Calculations on Sn substituting for Si in Sc3PdAl3Si2 [P31m] (1 in 6) with AM05 (remark: doubtful: the average over energy may be far from the value at the Fermi level itself, and can even change the other way) yield a density of states within about 0.4 eV of the Fermi level of 0.440 states/eV per atom.
Calculations on Rh_{Nb} in CuAu-type IrNb (Rh doping level: 12.5%) with rev-vdW-DF2 yield a density of states within about 0.4 eV of the Fermi level of 0.803 states/eV per atom.
Calculations on neutral Cu_{Co} in CoCu4Ni3 [P-4m2] (supercell size: 32 atoms) with r2SCAN yield a density of states within about 0.4 eV of the Fermi level of 0.804 states/eV per atom, a spin polarisation near the Fermi level of -54.56 %, a net spin moment of the cell of 10.93 μB and a largest spin moment on one atom of 1.997 μB.
Calculations on neutral Te_{i} in ordered PtS0.8Se0.6Te0.6 [P3m1] (supercell size: 45 atoms) with rVV10 yield a density of states within about 0.4 eV of the Fermi level of 0.326 states/eV per atom.
With HSE06, we obtain for Bi substituting for Cu in MgCu2O3 [Pmmn] (6.25% Bi) (remark: doubtful: the cells may differ in a second way, such as a distortion that only some of them made, so their differences needn't come from the stated change) a density of states within about 0.4 eV of the Fermi level of 0.204 states/eV per atom.
With r2SCAN, we obtain for Co2Cu6NiPt7 [P1] a density of states within about 0.4 eV of the Fermi level of 0.661 states/eV per atom, a spin polarisation near the Fermi level of -34.81 %, a largest spin moment on one atom of 2.136 μB and an energy of mixing from CoNi4Cu3 and CoPt4Cu3 in the Cm structure of -14.58 meV/atom.
Calculations on neutral P_{Pt} in PPt3Se4Y8 [R-3m] (supercell size: 32 atoms) with PBEsol yield a density of states within about 0.4 eV of the Fermi level of 0.591 states/eV per atom.
With PBEsol, we obtain for IrNiSr2 [R3m] a density of states within about 0.4 eV of the Fermi level of 1.178 states/eV per atom.